We ran r²SCAN+rVV10 on Si3Ge2Sn (I-4m2) (-1.2% uniaxial strain along [001]) and found that its energy relative to the unstrained cell is 1.158 meV/atom and its uniaxial stress, positive in tension is -1.123 GPa. We ran PET-OMat-S (machine-learned potential) on Rb2K2BeAsP (R3m) (-2% uniaxial strain along [11-20]) and found that its energy relative to the unstrained cell is 1.063 meV/atom and its uniaxial stress, positive in tension is -0.461 GPa. When kesterite Cu2ZnSnS4 (+2.4% biaxial strain in the (001) plane, other dimensions held) is calculated with PET-OMat-S (machine-learned potential), the energy relative to the unstrained cell is 10.05 meV/atom and the mean in-plane stress, positive in tension is 3.127 GPa. When LiCa2AgBr6 (R3) (+1.5% uniaxial strain along [1-100]) is calculated with PET-OMat-S (machine-learned potential), the energy relative to the unstrained cell is 0.408 meV/atom and the uniaxial stress, positive in tension is 0.303 GPa.